According to vdW-DF3-opt2, Ba2CaH6 (Fm-3m, cubic) has a bulk modulus of 27 GPa.